Simulation summary

When perovskite CaTiO3:Nd,Al (2 Nd_Ca + 2 Al_Ti per 8 f.u.) (single SQS cell, stress σ = 0, SG Pm, pseudocubic setting with a ≤ b ≤ c) is calculated with r²SCAN+rVV10 (remark: not checked against measurements; the perovskite cell's tilts and polarity may come from its cation order), the avg. ∠M–X–M (X = anion linking MX₆ octahedra) is 156.8 degrees and the greatest deviation of any interaxial angle from 90° is 0.6 degrees.